Simulation summary

Formula; Space group; Case; Functional; Remark; Result
Co3Si; Pm-3m; neutral Co vacancy, 32-atom cell, Co-rich; r²SCAN+rVV10; -; formation energy E_f 1.00 eV
In2GaAl3P6; P3m1; neutral V_{In} (site 2 of 2), calculated in a cell of 36 atoms; revTPSS; -; maximum local spin moment 0.317 μ_B
NaO3; Imm2; (010) surface, 13.5 Å film; DFT-HSE06; doubtful: it includes the strain energy of another functional's geometry; surface energy 0.53 J/m2
TiNbMoAl; P4mm; -; PET-OMat-S (machine-learned potential); -; heat of formation -0.28 eV atom⁻¹
SrTe; P63/mmc; (10-10) surface, 8.0 Å film; DFT (LDA); -; valence band maximum below the vacuum level 5.35 eV
ZrCr6Ge6; P6/mmm; (10-11)-oriented surface, 3.8 Å thick layer; DFT-r2SCAN; -; vacuum work function 4.66 eV
In3Ga2Al2As7; I-4m2; neutral V_{As} (next to 2 Al and 2 In), 28-atom supercell, elemental reference states; vdW-DF-cx; doubtful: it includes the strain energy of another functional's geometry; formation energy E_f 2.59 eV
CaCu2Al2; I4/mmm; neutral Cu vacancy (4-fold site), 30-atom cell; DFT-r2SCAN; -; electronic density of states near the Fermi level (within about 0.4 eV) 0.443 states/eV per atom
Mg3Y3PtSi2; P-62m; -; r²SCAN+SOC; -; heat of formation -0.84 eV atom⁻¹
Li2BrI; Cm; -; DFT-r2SCAN; doubtful; hole effective mass (harmonic mean over directions) 1.262 m0
MgGeP2; I-42d; V substituting for Mg, 1 in 8; DFT-r2SCAN; -; "total magnetic moment per cell 3.004 μ_B; maximum local spin moment 2.333 μ_B"
Li2SnGeS4; Cm; Sb_{Ge}, substitution level 1/4; TASK; -; calculated occupied-unoccupied gap 0.495 eV
LaYAuZn; F-43m; -; DFT-HSE06; -; electronic density of states near the Fermi level (within about 0.4 eV) 0.638 states/eV per atom
1T-platinum(IV) selenide; -; -; rVV10; -; electronic density of states near the Fermi level (within about 0.4 eV) 0.296 states/eV per atom
Rh10GeAs4; C2/m; Co_{Rh} (site 4 of 5), substitution level 1/30; DFT-PBEsol; -; electronic density of states near the Fermi level (within about 0.4 eV) 0.490 states/eV per atom
YScPd4Sn2; R-3m; (11-20)-oriented surface, 4.6 Å thick layer; DFT-HSE06; -; calculated Eg 0.00 eV